Calculated properties

Calculations on a substitutional zirconium impurity at the calcium site in Ca1 In4 Mg1 Ni2 (#38) (1 in 4) with r2SCAN+rVV10 yield an energy of substitution of 0.38 eV.

With N12, we obtain for a substitutional copper impurity at the iridium site in Bi1 Ir1 Ti6 (#200) (1 in 4) (remark: doubtful: it includes the strain energy of another functional's geometry) an energy of substitution of 2.02 eV.

Calculations on a substitutional tin impurity at the silicon site in Au2 Mg1 Sc1 Si2 (#38) (1 in 8) with LDA (remark: doubtful: it includes the strain energy of another functional's geometry) yield an energy of substitution of 0.64 eV.

Calculations on Cd substituting for Al (10-fold site) in LaAl (Cmcm) (1 in 16) with r²SCAN (remark: doubtful) yield an energy of substitution of 0.36 eV.

With r²SCAN, we obtain for P substituting for O in La2O (P4/mmm) (1 in 8) an energy of substitution of 3.41 eV.

Calculations on a substitutional platinum impurity at the copper site in Ba2 Cu1 O3 (#71) (1 in 5) with r²SCAN yield an energy of substitution of -0.30 eV.

Calculations on a substitutional selenium impurity at the antimony site (site 1 of 6) in Al3 As2 In5 Sb6 (#6) (1 in 12) with r²SCAN (remark: doubtful) yield an energy of substitution of -0.22 eV.

Calculations on a substitutional iron impurity at the iridium site (next to 8 Ir and 4 Rh) in Ir6 Rh1 V1 (#123) (1 in 24) with PBEsol yield an energy of substitution of 0.07 eV.

Calculations on a substitutional nitrogen impurity at the carbon site (next to 3 Cr and 3 Hf) in Al2 C2 Cr1 Hf3 (#156) (1 in 8) with SevenNet-0 (machine-learned potential) yield an energy of substitution of -1.49 eV.

With HSE06, we obtain for a substitutional antimony impurity at the tellurium site (site 2 of 7) in Ge5 Se1 Sn3 Te7 (#1) (1 in 14) (remark: doubtful: it includes the strain energy of another functional's geometry) an energy of substitution of 0.66 eV.

Calculations on a substitutional aluminum impurity at the copper site in Ca2 Cu1 O3 (#71) (1 in 5) with PET-OMat-S (machine-learned potential) yield an energy of substitution of -3.60 eV.

With HSE06, we obtain for a substitutional cadmium impurity at the scandium site in CsCl-type ScAu (1 in 16) an energy of substitution of 0.84 eV.

With r2SCAN+rVV10, we obtain for a substitutional silicon impurity at the germanium site in Ga1 Ge1 Mn1 (#129) (1 in 8) (remark: doubtful: it includes the strain energy of another functional's geometry) an energy of substitution of -0.17 eV.

With SCAN, we obtain for a substitutional tantalum impurity at the palladium site in cubic PdSe₂ (1 in 8) (remark: doubtful: it includes the strain energy of another functional's geometry) an energy of substitution of -0.30 eV.

Calculations on Al substituting for Ni (8-fold site) in Ni5Si3 (P63/mcm) (1 in 20) with PBEsol yield an energy of substitution of 1.57 eV.

With BEEF-vdW, we obtain for Sn substituting for Ge in CaRh6Ge3Sb (P-6m2) (1 in 9) (remark: doubtful: it includes the strain energy of another functional's geometry) an energy of substitution of 0.47 eV.

With r²SCAN, we obtain for Re substituting for Si in cubic CaSiO3 perovskite (Pm-3m) (1 in 8) an energy of substitution of 5.46 eV.

Calculations on a substitutional lead impurity at the silicon site (site 1 of 3) in Ir3 Si5 Y2 (#15) (1 in 20) with optB88-vdW (remark: doubtful: it includes the strain energy of another functional's geometry) yield an energy of substitution of 3.20 eV.

Calculations on a substitutional cobalt impurity at the rhodium site in In3 Ir1 Rh1 Ti3 (#143) (1 in 6) with PBEsol yield an energy of substitution of 0.89 eV.

With PBEsol, we obtain for Ag substituting for Ru in MoRu4Al3 (I4/mmm) (1 in 16) (remark: doubtful) an energy of substitution of 1.20 eV.

With r2SCAN+SOC, we obtain for a substitutional gallium impurity at the antimony site in Pd1 Pt2 Sb2 (#166) (1 in 14) (remark: doubtful: it includes the strain energy of another functional's geometry) an energy of substitution of 0.00 eV.

With PBEsol, we obtain for a substitutional indium impurity at the zinc site (next to 1 Se and 3 Te) in Se1 Te1 Zn2 (#156) (1 in 18) (remark: doubtful) an energy of substitution of 1.26 eV.

Calculations on a substitutional vanadium impurity at the hafnium site in a sheet of Hf3 S4 Se2 (1 in 12) with r2SCAN+D3(BJ) yield an energy of substitution of 2.91 eV.

With r²SCAN, we obtain for In substituting for Au in ZrAu (P4/nmm) (1 in 16) an energy of substitution of 0.81 eV.